Calculated properties

Compound  Symmetry  Theory  Remark  Result  expt.
AcNiO$_3$  Pm$\bar{3}$m  r2SCAN+U  -  maximum local magnetic moment 1.23 Bohr magnetons; saturation magnetic polarisation J$_s$ 0.20 T; magnitude of the spin polarization at the Fermi level 100 %; energy change from FM to the most stable non-FM ordering 127 meV per magnetic atom  -
BaCo$_2$N$_2$  I4/mcm  r²SCAN  the magnetic order is undecided  maximum local magnetic moment 0.53 Bohr magnetons; saturation magnetic polarisation J$_s$ 0.00 T; magnitude of the spin polarization at the Fermi level 0.00 %; energy change from FM to the most stable non-FM ordering -1 meV per magnetic atom  -
SrCu(SO$_3$)$_2$  C2/c  r²SCAN  -  maximum local magnetic moment 0.68 Bohr magnetons; saturation magnetic polarisation J$_s$ 0.00 T  -
Th$_2$W$_2$O$_7$  Fd$\bar{3}$m  r²SCAN  -  maximum local magnetic moment 1.42 Bohr magnetons; saturation magnetic polarisation J$_s$ 0.00 T; energy change from FM to the most stable non-FM ordering -101 meV per magnetic atom  -
FeCo$_3$  P$\bar{6}$m2  OFR2  -  maximum local magnetic moment 2.52 Bohr magnetons; saturation magnetic polarisation J$_s$ 2.01 T; magnitude of the spin polarization at the Fermi level 70 %; energy change from FM to the most stable non-FM ordering 58 meV per magnetic atom  -
V3As2Se3  Cm  r2SCAN+rVV10  -  maximum local magnetic moment 1.93 Bohr magnetons; saturation magnetic polarisation J$_s$ 0.00 T; magnitude of the spin polarization at the Fermi level 0.00 %  -
HfMo2O6  P21  r²SCAN  -  maximum local magnetic moment 0.51 Bohr magnetons; saturation magnetic polarisation J$_s$ 0.00 T; magnitude of the spin polarization at the Fermi level 16 %; energy change from FM to the most stable non-FM ordering -35 meV per magnetic atom  -
YFe4B  P6/mmm  r²SCAN  -  maximum local magnetic moment 2.80 Bohr magnetons; saturation magnetic polarisation J$_s$ 1.24 T; magnitude of the spin polarization at the Fermi level 6 %; energy change from FM to the most stable non-FM ordering 24 meV per magnetic atom  -
SrTiInSi$_2$  Cmcm  r²SCAN  the magnetic order is undecided  maximum local magnetic moment 0.27 Bohr magnetons; saturation magnetic polarisation J$_s$ 0.00 T; magnitude of the spin polarization at the Fermi level 0.00 %; energy change from FM to the most stable non-FM ordering -2 meV per magnetic atom  -
Cs$_2$KMnH$_6$  I4/mmm  r²SCAN  -  maximum local magnetic moment 2.98 Bohr magnetons; saturation magnetic polarisation J$_s$ 0.25 T; magnitude of the spin polarization at the Fermi level 100 %; energy change from FM to the most stable non-FM ordering 18 meV per magnetic atom  -
Ga$_3$CrTe$_6$  P2$_1$/m  r2SCAN+rVV10  the magnetic order is undecided  maximum local magnetic moment 3.21 Bohr magnetons; saturation magnetic polarisation J$_s$ 0.12 T; magnitude of the spin polarization at the Fermi level 66 %; energy change from FM to the most stable non-FM ordering 1 meV per magnetic atom  -
Mn$_7$SiO$_{16}$  Immm  r2SCAN+U  the magnetic order is undecided  maximum local magnetic moment 2.52 Bohr magnetons; saturation magnetic polarisation J$_s$ 0.16 T; energy change from FM to the most stable non-FM ordering -28 meV per magnetic atom  -
Ba$_2$Ru$_2$O$_7$  Ima2  r²SCAN  -  maximum local magnetic moment 1.40 Bohr magnetons; saturation magnetic polarisation J$_s$ 0.00 T; energy change from FM to the most stable non-FM ordering -96 meV per magnetic atom  -
BaFe4O7  P-31c  r2SCAN+U  -  maximum local magnetic moment 3.95 Bohr magnetons; saturation magnetic polarisation J$_s$ 0.00 T; energy change from FM to the most stable non-FM ordering -280.4 meV per magnetic atom  -
Sc$_4$Si$_3$  Pnma  r²SCAN  -  maximum local magnetic moment 0.25 Bohr magnetons; saturation magnetic polarisation J$_s$ 0.12 T; magnitude of the spin polarization at the Fermi level 38 %; energy change from FM to the most stable non-FM ordering 4 meV per magnetic atom  -
GeMo$_2$O$_7$  P2$_1$  r2SCAN+rVV10  the magnetic order is undecided  maximum local magnetic moment 0.09 Bohr magnetons; saturation magnetic polarisation J$_s$ 0.00 T; magnitude of the spin polarization at the Fermi level 1 %; energy change from FM to the most stable non-FM ordering 0.0 meV per magnetic atom  -
Hf$_5$Fe$_2$Cu  Cm  r²SCAN  the magnetic order is undecided  maximum local magnetic moment 2.59 Bohr magnetons; saturation magnetic polarisation J$_s$ 0.27 T; magnitude of the spin polarization at the Fermi level 4 %; energy change from FM to the most stable non-FM ordering 0.0 meV per magnetic atom  -
GaV4O10  C2/m  r²SCAN  the magnetic order is undecided  maximum local magnetic moment 0.23 Bohr magnetons; saturation magnetic polarisation J$_s$ 0.00 T; magnitude of the spin polarization at the Fermi level 0.00 %; energy change from FM to the most stable non-FM ordering -1 meV per magnetic atom  -
ScSi$_2$O$_6$  I4/mcm  r²SCAN  the magnetic order is undecided  maximum local magnetic moment 0.40 Bohr magnetons; saturation magnetic polarisation J$_s$ 0.13 T; energy change from FM to the most stable non-FM ordering 0.0 meV per magnetic atom  -
CuF2·2H2O  Pna21  r²SCAN  -  maximum local magnetic moment 0.74 Bohr magnetons; saturation magnetic polarisation J$_s$ 0.00 T; energy change from FM to the most stable non-FM ordering -15 meV per magnetic atom  CuF2(H2O)2 (C2/m): ordered moment 0.8 μB (for Cu, neutron diffraction)
Cu$_3$VS$_3$  Cm  r2SCAN+rVV10  -  maximum local magnetic moment 1.27 Bohr magnetons; saturation magnetic polarisation J$_s$ 0.01 T; magnitude of the spin polarization at the Fermi level 10 %; energy change from FM to the most stable non-FM ordering -72 meV per magnetic atom  -
orthorhombic NdRu₂O₅  Pnma  HSE06  4f moments left out  maximum local magnetic moment 1.12 Bohr magnetons; saturation magnetic polarisation J$_s$ 0.00 T; energy change from FM to the most stable non-FM ordering -48 meV per magnetic atom  -
La3Hf4N3  P-3  r²SCAN  the magnetic order is undecided  maximum local magnetic moment 0.09 Bohr magnetons; saturation magnetic polarisation J$_s$ 0.01 T; magnitude of the spin polarization at the Fermi level 5 %  -
Ti$_2$Pt$_3$Ag  Pmmm  r²SCAN  the magnetic order is undecided  maximum local magnetic moment 0.36 Bohr magnetons; saturation magnetic polarisation J$_s$ 0.08 T; magnitude of the spin polarization at the Fermi level 20 %  -